With r2SCAN, we obtain for rhombohedral In$_{6}$BAs$_{7}$ [#160] a density of 5.476 g/cm³, a mean distance to the nearest neighbour of 2.525 Å, a lattice constant a of 4.213 Å, a lattice constant c of 72.44 Å and a mean distance from the In site to its 4 nearest neighbours of 2.616 Å.

With HISS, we obtain for orthorhombic ZrSc$_{2}$Ti$_{3}$Sn$_{3}$ [#38] (remark: doubtful: it relaxed to a cell whose proportions differ from the given one's by over 8%) a density of states within about 0.2 eV of the Fermi level of 0.654 states/eV per atom.

With r2SCAN, we obtain for hexagonal MnCoGe [#189] (remark: doubtful: it relaxed to a cell whose proportions differ from the given one's by over 8%; without LO-TO splitting) a highest zone-center phonon frequency of 297 cm⁻¹.

With HSE06+D3(BJ), we obtain for monoclinic HfZrTaS$_{6}$ [#8] a calculated band gap of 0.00 eV.